compound, space group, system, functional, remark, theoretical Eg (direct) [eV]
K2LiInAs2, Cmce, -, HSEsol, -, 1.300
Al3GaAs2Sb2 (11-20), P3m1, slab thickness = 10.4 Å, r2SCAN meta-GGA, -, 1.340
ScAlN2, P3m1, "(11-20) surface, 6.6 Å film", HSE12, -, 3.674
barium gold phosphide Ba2AuP, R-3m, "(11-20)-oriented surface, slab thickness = 13.9 Å", HSE06 hybrid DFT, -, 1.052
barium oxide BaO3, Aea2, "(0 1 0)-oriented surface, slab thickness = 14.3 Å", HSE06 hybrid DFT, -, 4.293
yttrium molybdenum nitride YMoN3, Pmc2_1, -, HSE12s, -, 2.741
aluminum selenide AlSe, P6_3mc, -, rev-vdW-DF2, -, 1.911
IrSbAs, P2_1/c, -, DFT (PBEsol), -, 0.889
AgCsTeCl6 (11-20), P312, slab thickness = 10.4 Å, r2SCAN meta-GGA, -, 1.955
In2TeMoO8, Cmmm, -, mBEEF, doubtful: the gap is so narrow that the bands may be crossed or inverted, 0.363
RhTeBr, C2/m, "sheet, 1 layer", HSE06+D3, -, 2.203
Pb3Sn2Se5, R-3m, "(11-20) surface, 4.3 Å film", MVS, -, 1.826
Al2GaPSb2 (0 1 0), Cm, slab thickness = 6.3 Å, HSEsol, -, 0.925
cadmium mercury zinc sulfide CdHgZnS3, P2_1, "(1 0 0)-oriented surface, slab thickness = 12.0 Å", DFT (PBEsol), -, 1.373
Sc4N2Se3, C2/m, "(010) surface, 7.3 Å film", HSE06 hybrid DFT, -, 2.416
Al2Si2P3Br3, P31m, "sheet, 2L", GW (G0W0@r²SCAN), -, 3.646